## tetragonal VWMoPd (No. 99), P4mm-type order, 29% pairs of dissimilar atoms
PET-OMat-S (machine-learned potential) results
volume: 15 Å³ per atom

## HgMg3S2Te2 (R3m)
MACE-MPA-0 (machine-learned potential) results
shear modulus (Hill average): 14.16 GPa
Young's modulus (Hill average): 38.19 GPa
elastic constant C11: 63.64 GPa
elastic constant C12: 32.72 GPa
elastic constant C13: 28.33 GPa
elastic constant C33: 72.21 GPa

## RuAu2O2F4 (C2/m)
SevenNet-0 (machine-learned potential) results
lowest optical phonon at the zone centre (negative if imaginary): -97.16 cm⁻¹

## monoclinic Cu₂SiSe₃ (No. 14)
PBEsol results
electron effective mass: 0.12 electron masses

## rhombohedral KPrS₂ (No. 166)
CHGNet 0.3.0 (machine-learned potential) results
bulk modulus: 30 GPa

## hexagonal BaZn₂Si (No. 194)
PBEsol results
volume: 23 Å³ per atom

## triclinic C₁₂H₄Br₄Se₂S₄ (No. 2)
HSE06 results
computed band gap: 0.2 eV

## tetragonal SrMg₂Ir₄Si₄ (No. 121), at a pressure of 5 GPa
PBEsol results
density of states within about 0.4 eV of the Fermi level: 0.376 states/eV per atom

## tetragonal CaCo₂Sn₂ (No. 139)
HISS results
volume: 20 Å³ per atom

## tetragonal MoPt₃Cu₂ (No. 123), -0.5% equibiaxial strain in (001)
PBEsol+SOC results
density of states within about 0.2 eV of the Fermi level: 0.656 states/eV per atom

## hexagonal Hf₄InGaN₂ (No. 187)
MS1 results
remark: doubtful: it includes the strain energy of another functional's geometry
formation energy: -1.1 eV per atom

## monoclinic Na₄K₂I₅Cl (No. 12)
HSE06 results
shortest distance from K to its first shell of neighbours: 3.090 Å
longest distance from K to its first shell of neighbours: 3.486 Å

## cubic Fe₃Cd (No. 223)
r2SCAN+rVV10 results
magnetic moment: 2.1 μB per atom

## V8Ru3Pd (P4/mmm)
BLYP results
remark: doubtful: it includes the strain energy of another functional's geometry
formation energy: -0.2 eV per atom

## triclinic C₂H₈ClN₅O (No. 2), -4.5% strain along [001], no Poisson relaxation
r2SCAN+D3(BJ) results
energy relative to the unstrained cell: 3.561 meV/atom
uniaxial stress, positive in tension: -2.970 GPa

## cubic TiCo (No. 221), +2% biaxial strain in (110), no Poisson relaxation
rev-vdW-DF2 results
density of states within about 0.2 eV of the Fermi level: 1.217 states/eV per atom
mean Fermi velocity: 3.064 10⁵ m/s
spin polarisation near the Fermi level: 10.20 %
largest spin moment on one atom: 0.739 μB

## orthorhombic CsAuHgSe₂ (No. 67)
GW (G₀W₀@HSE06) results
computed smallest direct gap: 2.835 eV

## orthorhombic AgCuIn₂S₄ (No. 42)
r2SCAN results
lattice constant a: 8.032 Å
lattice constant b: 8.032 Å
lattice constant c: 11.29 Å
density: 4.828 g/cm³
mean distance to the nearest neighbour: 2.379 Å

## tetragonal Al₃BiTe₂ (No. 139)
HSE06 results
computed band gap: 0.0 eV

## tetragonal La₂ZrN₂Se₂ (No. 139)
HSE12 results
computed smallest direct gap: 1.890 eV

## monoclinic TaNb₁₀ (No. 12)
mTASK results
density of states within about 0.4 eV of the Fermi level: 1.281 states/eV per atom

## La6TiNbBi10 (P-31m)
PET-OMAD-S (machine-learned potential) results
formation energy: -0.7 eV per atom

## monoclinic Ni₆Ga₂In (No. 12)
HSEsol results
density of states within about 0.2 eV of the Fermi level: 0.412 states/eV per atom

## Ga2SeS (Cm), -1% uniaxial strain along [100]
HSE06+D3 results
computed band gap: 2.1 eV

## tetragonal Sr₂NiO₂Cl₂ (No. 139), AFM stacking of FM (001) layers
r2SCAN results
remark: doubtful: it includes the strain energy of another functional's geometry
energy relative to the ferromagnetic start: 7.13 meV per Ni atom

## LaY3Co2In2 (Cm), +2% biaxial strain in the (001) plane, other dimensions held
r2SCAN results
density of states within about 0.2 eV of the Fermi level: 0.616 states/eV per atom
energy relative to the unstrained cell: 7.870 meV/atom
mean in-plane stress, positive in tension: 2.552 GPa

## Ba2BiTaO6 (R-3)
HSE06 results
lattice constant a: 6.080 Å
lattice constant c: 14.70 Å
density: 8.051 g/cm³
mean distance to the nearest neighbour: 2.172 Å

## trigonal YZrSbO₆ (No. 149)
TASK results
computed smallest direct gap: 4.814 eV

## Sr2SeI2 (P-3m1)
rev-vdW-DF2 results
electron effective mass: 0.55 electron masses

## TiW2TaSi4 (Pmm2)
PET-OMAD-S (machine-learned potential) results
remark: without LO-TO splitting
highest zone-center phonon: 430 cm⁻¹

## FeSCl (C2/m)
rev-vdW-DF2 results
magnetic moment: 0.4 μB per atom

## trigonal Sr₃Mg₂Ag₂Bi₄ (No. 164)
PBEsol results
lowest optical phonon at the zone centre (negative if imaginary): 11.54 cm⁻¹